Computed values

Yb2ScTaO6 (P-1) / a fit to the RPA's screening (on r²SCAN's bands) / screening wave vector 1.33 Å⁻¹
AgAlSiTe4 (I-4) / a fit to the RPA's screening (on r²SCAN's bands) / screening wave vector 1.16 Å⁻¹
MgGeS2 (R-3m) / a fit to the RPA's screening (on r²SCAN's bands) / screening wave vector 1.26 Å⁻¹
Na2Dy2Cu4Sc2S9 (C2/m) / a fit to the RPA's screening (on r²SCAN's bands) / screening wave vector 1.27 Å⁻¹